Computed values

Calculations on Sb3Ga2PAs4 (Imm2) with DFT-LDA yield a theoretical Eg of 0.00 eV.
With DFT-LDA, we obtain for scandium gallium telluride (ScGaTe3) (No. 36) (remark: doubtful: the gap is so narrow that the bands may be crossed or inverted) a theoretical Eg of 0.14 eV.
With r2SCAN0, we obtain for As5Ga6P (No. 115) (in the unit cell of Al6PAs5) a theoretical Eg of 2.40 eV.
Calculations on HgMg3Te4 (Amm2) with r2SCAN+SOC yield a theoretical Eg of 1.08 eV.
Calculations on Pb4MgS5 (R-3m) with HISS yield a theoretical Eg of 0.92 eV.
Calculations on the Cu-In-Sn compound Cu4InSn (No. 216) with HSE06 hybrid DFT yield a theoretical Eg of 0.00 eV.
With rMS-RPBEl, we obtain for Mo3Te5Se (R3) a theoretical Eg of 0.32 eV.
Calculations on yttrium scandium aluminum nitride (YSc2AlN4) (No. 166) ((10-10) plane strained biaxially by +1.6%, remaining dimensions unchanged) with TASK yield a theoretical Eg of 1.07 eV.
With GW (G0W0 from r2SCAN), we obtain for ordered Mg0.25Cd0.25Zn0.5Te0.25S0.75 (No. 8) a theoretical Eg of 2.49 eV.
Calculations on SiF4 (tetrafluorosilane) (No. 217) with DD-r2SCANH yield a theoretical Eg of 15.44 eV.
With AM05, we obtain for sodium magnesium tin selenide (Na2MgSnSe4) (No. 82) (under an applied pressure of 1 GPa) a theoretical Eg of 1.71 eV.
Calculations on BeF2H2Mg (No. 5) with HSE06 hybrid DFT yield a theoretical Eg of 6.90 eV.
Calculations on CsF4O2OsRb (No. 8) with optB88-vdW yield a theoretical Eg of 1.29 eV.
Calculations on AlGe2O6Ta (No. 166) with HSE06 hybrid DFT yield a theoretical Eg of 3.27 eV.
Calculations on rock-salt HfN (Fm-3m) (+1.2% uniaxial strain along [111]) with HISS+SOC yield a theoretical Eg of 0.00 eV. Measurements on unstrained HfN (Fm-3m) find a band gap of 0 eV (a metal, no gap).
Calculations on ordered Hf0.25Zr0.75F2 (No. 160) with DD-PBE0 yield a theoretical Eg of 2.33 eV.